1. ZnNiRuO4 (No. 91): r²SCAN+U shear modulus G 61 GPa, E-modulus 166 GPa
2. La8Be7AlGe4Si4 (No. 186): r²SCAN shear modulus G 67.6 GPa, E-modulus 159 GPa
3. CaBi(PO4)Cl2 (No. 2): r²SCAN+rVV10 shear modulus G 21 GPa, E-modulus 53 GPa
4. Mg2CoH7 (Fm-3m): r²SCAN shear modulus G 56 GPa, E-modulus 138 GPa